Relaxed structures from a DFT study of Zn at the coincidence interface of Mo(110) with N-terminated TiN(111)

They can include metastable forms and reference structures, such as a clean host or a free molecule. Learned potentials proposed many of the starting structures, and made any amorphous part.

A slab (Mo82N52Ti39Zn), relaxed in r2SCAN with the first 40 atoms held:
174
Lattice="7.2762 2.5725 0 -1.819 12.8626 0 0 0 32.88" pbc="T T F"
Ti 1.447 0.794 12.41
Ti 2.827 3.326 12.444
Ti 5.783 3.336 12.438
Ti 1.125 11.125 12.406
Ti 4.052 11.103 12.439
Ti 2.544 13.684 12.387
Ti 5.472 13.695 12.376
Ti -0.108 3.313 12.483
Ti 4.223 5.902 12.506
Ti -0.28 8.522 12.495
Ti 5.615 8.504 12.55
Ti 1.272 5.947 12.568
Ti 2.655 8.497 12.605
N 1.364 2.379 13.618
N 4.292 2.438 13.577
N 1.12 12.862 13.637
N 5.439 15.36 13.578
N 2.763 4.922 13.72
N 5.657 4.893 13.733
N -0.326 10.363 13.742
N 4.077 12.933 13.737
N -0.099 4.889 13.768
N 4.308 7.502 13.803
N 2.532 10.395 13.789
N 5.403 10.395 13.829
N 1.118 7.726 13.937
Mo 1.327 3.854 15.044
Mo 4.039 3.883 15.068
Mo 5.771 6.43 15.09
Mo 2.882 6.502 15.072
Mo 1.113 11.383 15.127
Mo 5.624 13.909 15.115
Mo 2.06 1.147 15.241
Mo 6.667 3.719 15.226
Mo -0.511 8.806 15.199
Mo 3.935 11.397 15.161
Mo 2.918 13.994 15.183
Mo 0.17 6.25 15.302
Mo 4.79 8.903 15.285
Mo 2.164 9.014 15.379
N 1.363 2.516 6.519
N 4.303 2.508 6.507
N 5.699 5.094 6.538
N -0.303 10.194 6.533
N 1.09 12.778 6.503
N 4.033 12.771 6.515
N 5.425 15.36 6.5
N -0.176 5.085 6.577
N 2.76 5.092 6.558
N 1.231 7.635 6.587
N 4.165 7.645 6.587
N 2.636 10.193 6.555
N 5.572 10.198 6.574
Ti -0.104 1.63 7.283
Ti 2.834 1.625 7.273
Ti 1.299 4.21 7.331
Ti 4.235 4.208 7.304
Ti -0.384 11.911 7.28
Ti 2.557 11.912 7.297
Ti 5.499 11.915 7.321
Ti 3.953 14.485 7.273
Ti -0.235 6.782 7.385
Ti 2.702 6.784 7.378
Ti 5.639 6.787 7.36
Ti 1.163 9.346 7.35
Ti 4.104 9.35 7.372
N 1.432 0.797 8.807
N 2.82 3.378 8.849
N 5.766 3.375 8.823
N 1.159 11.055 8.845
N 2.554 13.647 8.806
N 5.497 13.635 8.82
N -0.118 3.372 8.877
N 1.287 5.933 8.917
N 4.218 5.938 8.901
N -0.246 8.485 8.899
N 2.691 8.492 8.92
N 5.625 8.498 8.921
N 4.093 11.053 8.873
Ti 1.372 2.464 9.945
Ti 5.439 15.339 9.95
Ti 4.321 2.474 9.951
Ti 5.706 5.049 9.968
Ti 2.76 5.055 10.001
Ti -0.303 10.201 9.984
Ti 2.642 10.196 10.017
Ti 5.591 10.205 10.05
Ti 1.105 12.768 9.954
Ti 4.034 12.773 9.964
Ti -0.167 5.067 10.06
Ti 1.248 7.635 10.095
Ti 4.177 7.643 10.088
N -0.066 1.634 11.197
N 2.874 1.64 11.173
N 4.273 4.203 11.227
N -0.345 11.934 11.176
N 2.589 11.936 11.207
N 5.526 11.935 11.243
N 3.993 14.505 11.169
N 1.329 4.203 11.272
N -0.211 6.778 11.333
N 2.729 6.773 11.337
N 5.67 6.769 11.3
N 1.194 9.359 11.295
N 4.12 9.353 11.33
Mo 2.982 2.508 17.341
Mo 5.729 2.493 17.337
Mo 0.261 2.514 17.376
Mo 2.098 5.073 17.389
Mo 4.807 5.091 17.384
Mo -0.625 12.76 17.374
Mo 2.092 12.764 17.407
Mo 4.815 12.762 17.422
Mo -0.649 5.05 17.468
Mo 1.173 7.628 17.496
Mo 3.908 7.616 17.481
Mo 0.254 10.211 17.456
Mo 3 10.229 17.517
Mo 5.715 10.213 17.486
Mo 2.081 1.211 19.625
Mo 1.198 3.777 19.636
Mo 3.922 3.776 19.629
Mo 6.647 3.775 19.629
Mo -1.584 11.511 19.649
Mo 2.979 14.077 19.639
Mo 0.275 6.343 19.681
Mo 3.007 6.346 19.663
Mo 5.74 6.339 19.655
Mo -0.657 8.924 19.675
Mo 2.082 8.924 19.691
Mo 4.811 8.926 19.704
Mo 1.145 11.506 19.656
Mo 3.883 11.51 19.672
Mo 0.257 2.486 21.865
Mo 2.982 2.499 21.87
Mo 5.712 2.482 21.886
Mo -0.643 5.06 21.885
Mo 2.09 5.052 21.887
Mo 4.81 5.063 21.864
Mo 1.172 7.629 21.882
Mo 3.905 7.632 21.891
Mo 0.247 10.21 21.851
Mo 2.964 10.233 21.905
Mo 5.715 10.21 21.887
Mo -0.627 12.781 21.89
Mo 2.099 12.828 21.871
Mo 4.816 12.798 21.875
Zn 1.203 11.504 24.041
Mo 2.096 1.216 24.117
Mo 1.172 3.793 24.102
Mo 3.933 3.766 24.129
Mo 6.627 3.794 24.055
Mo 0.261 6.361 24.138
Mo 2.991 6.355 24.127
Mo 5.733 6.354 24.139
Mo -0.641 8.946 24.095
Mo 2.075 8.929 24.142
Mo 4.808 8.927 24.132
Mo -1.557 11.541 24.132
Mo 3.919 11.522 24.112
Mo 2.991 14.068 24.128
Mo 2.87 10.254 26.132
Mo 0.329 2.463 26.239
Mo 3.001 2.591 26.182
Mo 2.097 5.075 26.24
Mo 4.848 5.079 26.199
Mo 3.906 7.652 26.245
Mo 0.134 10.202 26.236
Mo 4.757 12.63 26.207
Mo -0.626 5.048 26.254
Mo 1.138 7.646 26.257
Mo 5.683 10.206 26.254
Mo 0.566 12.711 26.319
Mo 5.384 15.351 26.388

A slab (Mo83N52Ti39Zn), relaxed in r2SCAN with the first 40 atoms held:
175
Lattice="7.2762 2.5725 0 -1.819 12.8626 0 0 0 32.88" pbc="T T F"
Ti 1.447 0.794 12.41
Ti 2.827 3.326 12.444
Ti 5.783 3.336 12.438
Ti 1.125 11.125 12.406
Ti 4.052 11.103 12.439
Ti 2.544 13.684 12.387
Ti 5.472 13.695 12.376
Ti -0.108 3.313 12.483
Ti 4.223 5.902 12.506
Ti -0.28 8.522 12.495
Ti 5.615 8.504 12.55
Ti 1.272 5.947 12.568
Ti 2.655 8.497 12.605
N 1.364 2.379 13.618
N 4.292 2.438 13.577
N 1.12 12.862 13.637
N 5.439 15.36 13.578
N 2.763 4.922 13.72
N 5.657 4.893 13.733
N -0.326 10.363 13.742
N 4.077 12.933 13.737
N -0.099 4.889 13.768
N 4.308 7.502 13.803
N 2.532 10.395 13.789
N 5.403 10.395 13.829
N 1.118 7.726 13.937
Mo 1.327 3.854 15.044
Mo 4.039 3.883 15.068
Mo 5.771 6.43 15.09
Mo 2.882 6.502 15.072
Mo 1.113 11.383 15.127
Mo 5.624 13.909 15.115
Mo 2.06 1.147 15.241
Mo 6.667 3.719 15.226
Mo -0.511 8.806 15.199
Mo 3.935 11.397 15.161
Mo 2.918 13.994 15.183
Mo 0.17 6.25 15.302
Mo 4.79 8.903 15.285
Mo 2.164 9.014 15.379
Zn -0.133 3.402 5.43
N 4.298 2.523 6.5
N 1.323 2.555 6.476
N -0.164 5.038 6.536
N 5.737 5.114 6.502
N -0.3 10.198 6.53
N 1.087 12.797 6.498
N 4.034 12.775 6.513
N 5.426 15.377 6.525
N 2.765 5.087 6.583
N 1.231 7.626 6.579
N 4.182 7.638 6.608
N 2.637 10.196 6.553
N 5.58 10.193 6.566
Ti 2.837 1.625 7.274
Ti 4.251 4.203 7.325
Ti -0.373 11.9 7.308
Ti 2.557 11.914 7.311
Ti 5.502 11.917 7.336
Ti 3.946 14.468 7.301
Ti -0.092 1.559 7.415
Ti -0.237 6.792 7.382
Ti 2.694 6.804 7.416
Ti 1.162 9.35 7.364
Ti 4.098 9.371 7.394
Ti 1.363 4.25 7.477
Ti 5.587 6.827 7.489
N 1.426 0.813 8.783
N 2.823 3.383 8.822
N 5.763 3.386 8.802
N 1.15 11.061 8.824
N 5.492 13.636 8.806
N 2.548 13.657 8.779
N -0.111 3.377 8.899
N 1.29 5.926 8.891
N 4.232 5.941 8.889
N -0.247 8.479 8.871
N 2.69 8.49 8.902
N 5.635 8.489 8.895
N 4.089 11.052 8.853
Ti 1.378 2.484 9.989
Ti 4.322 2.495 9.967
Ti 5.714 5.066 10.018
Ti -0.309 10.197 9.991
Ti 2.635 10.198 10.028
Ti 1.1 12.78 9.961
Ti 4.028 12.775 9.97
Ti 5.442 15.339 9.977
Ti -0.161 5.07 10.095
Ti 2.779 5.08 10.055
Ti 1.244 7.633 10.104
Ti 4.17 7.653 10.116
Ti 5.587 10.2 10.062
N -0.062 1.631 11.206
N 2.878 1.64 11.177
N 4.275 4.203 11.237
N -0.344 11.932 11.177
N 2.587 11.936 11.203
N 5.523 11.935 11.239
N 3.992 14.502 11.171
N 1.333 4.209 11.284
N -0.213 6.784 11.337
N 2.727 6.782 11.344
N 5.67 6.776 11.31
N 1.19 9.36 11.293
N 4.116 9.358 11.332
Mo 2.982 2.506 17.337
Mo 5.729 2.489 17.34
Mo 0.259 2.512 17.374
Mo 2.099 5.074 17.388
Mo 4.808 5.092 17.383
Mo -0.623 12.756 17.373
Mo 2.095 12.763 17.407
Mo 4.816 12.763 17.417
Mo -0.645 5.049 17.468
Mo 1.177 7.624 17.494
Mo 3.909 7.62 17.484
Mo 0.256 10.208 17.453
Mo 3.001 10.229 17.519
Mo 5.72 10.216 17.492
Mo 2.084 1.208 19.626
Mo 1.202 3.773 19.637
Mo 3.924 3.776 19.625
Mo 6.643 3.779 19.618
Mo 2.979 14.072 19.646
Mo 0.276 6.339 19.682
Mo 3.01 6.342 19.663
Mo 5.741 6.338 19.655
Mo -0.658 8.918 19.677
Mo 2.08 8.922 19.694
Mo 4.818 8.913 19.697
Mo -1.578 11.503 19.652
Mo 1.147 11.501 19.662
Mo 3.884 11.504 19.678
Mo 0.262 2.487 21.861
Mo 2.985 2.491 21.876
Mo 5.711 2.485 21.882
Mo 2.095 5.049 21.887
Mo -0.635 5.058 21.89
Mo 4.816 5.058 21.865
Mo 1.183 7.632 21.895
Mo 3.912 7.631 21.897
Mo 0.269 10.221 21.883
Mo 2.997 10.211 21.888
Mo 5.725 10.219 21.902
Mo -0.651 12.79 21.865
Mo 2.087 12.807 21.882
Mo 4.817 12.794 21.886
Mo 2.107 1.19 24.102
Mo 1.195 3.781 24.11
Mo 3.94 3.766 24.126
Mo 6.643 3.794 24.05
Mo 0.271 6.349 24.139
Mo 3.006 6.349 24.139
Mo 5.747 6.349 24.149
Mo -0.659 8.92 24.116
Mo 4.811 8.919 24.144
Mo -1.575 11.528 24.12
Mo 1.161 11.489 24.061
Mo 3.868 11.514 24.133
Mo 2.995 14.072 24.146
Mo 2.068 8.924 24.155
Mo 0.359 2.438 26.23
Mo 3.069 2.576 26.188
Mo 2.115 5.067 26.234
Mo 4.88 5.055 26.211
Mo 2.931 10.221 26.214
Mo 5.697 10.204 26.235
Mo 0.17 10.258 26.235
Mo 4.744 12.687 26.2
Mo -0.63 5.053 26.259
Mo 1.173 7.646 26.258
Mo 3.911 7.635 26.258
Mo 0.598 12.759 26.401
Mo 5.363 15.381 26.406
